First-principles data

When Ta₂VFe₃ in #166 (spins parallel) is calculated with r2SCAN, the total magnetic moment per atom is 0.9 μ_B/atom.

We ran r2SCAN-L on HfTa₂SiC₄ in #160 and found that its calculated electronic band gap is 0.0 eV.

When CuAl₆ in #12 is calculated with WC, the DOS within ~0.2 eV of E_F is 0.350 states/eV per atom.

When CdSr2O3 in C2/c is calculated with HSE06, the E_form is -2.2 eV/atom.